Computed values

Calculations on Br bound to the W vacancy in tungsten monocarbide (WC) (#187) (bromine with 6 C and 2 W in its coordination shell) with RPBE on rescaled r²SCAN geometries (remark: not checked against measurements; the small cell strains the interstitial, raising its energy) yield an E_b of interstitial Br to the vacancy (no ZPE, E_b > 0 for attraction) of 7.59 eV and a Br–vacancy binding energy (relative to interstitial Br, positive for attraction, with r2SCAN ZPE correction) of 7.62 eV.